Calculated properties

one-shot HSE06 on r²SCAN+rVV10 orbitals and geometries gives an isolated slab with 6 metal-atom layers built from bulk ferroelectric Pca21 HfO2 in the (111) orientation (polar axis c, 1×2 cell, with 2 × (OH⁻ added on the positive face and H⁺ added on the negative face), doped with 2 La for Hf and 1 O vacancy per 90 Å² cell, dopants in the outermost cation layer at the polarization's negative face) (remark: the same calculation in r2SCAN+rVV10 missed its lab check; includes a lasting rearrangement of the host) a segregation energy relative to the film center (negative if favorable) of -1.803 eV per La. PBEsol on r²SCAN+rVV10 geometries gives an isolated TiO2(101) slab of 6 cation layers cleaved from bulk anatase (I41/amd) (2×1 cell, bare, doped with 1 La for Ti and 1 interstitial H per 39 Å² cell, dopants in the second cation layer) (remark: the same calculation in r2SCAN+rVV10 missed its lab check) a segregation energy relative to the film center (negative if favorable) of -0.020 eV per La.